Simulation summary

Formula  Symmetry  System  expt.  Functional  Remark  Result
Hf$_{3}$ZrC$_{2}$S$_{2}$  P$\bar{6}$m2, no. 187  P$\bar{6}$m2 ordered phase, 20% dissimilar pairs  -  r2SCAN  -  calculated density 9.920 g/cm3; mean NN distance 2.381 Å; unit-cell parameter a 3.386 Å; c-axis length 24.10 Å
delafossite AgInO$_{2}$  R$\bar{3}$m, no. 166  -  band gap 2.0 eV  M06-SX  -  calculated E$_{gap}$ 2.0 eV
ZnPtSn  F-43m  -  -  PBEsol  -  volume per atom 19 Å³ per atom
C$_{3}$H$_{3}$BrO$_{2}$  Cmc2$_{1}$, no. 36  under an applied pressure of 1 GPa  -  OFR2  doubtful  CBM effective mass 3.97 m₀